At the r2SCAN meta-GGA level, intermetallic YPdSn2 in P4/nmm shows a bulk modulus of 87 GPa.

According to r2SCAN meta-GGA, V5SiC2 in I4/mcm has a bulk modulus of 255 GPa.

According to r2SCAN meta-GGA, Y2Ga2Al in P4/mbm has a bulk modulus of 79 GPa.

According to r2SCAN meta-GGA, Pt6GaSn in P4/mmm has a bulk modulus of 230 GPa.